rev-vdW-DF2 run on Mo(CH2CHCH2)Cp(CO) adsorbed on Mo(321) finished: shortest bond from adsorbate Mo to surface Mo = 2.57 Å, shortest bond from adsorbate C to surface Mo = 2.16 Å, shortest bond from adsorbate O to surface Mo = 2.15 Å, longest C-C bond length within the adsorbate = 1.51 Å, longest Mo-C bond length within the adsorbate = 2.44 Å, Mo-H bond length within the adsorbate = 2.14 Å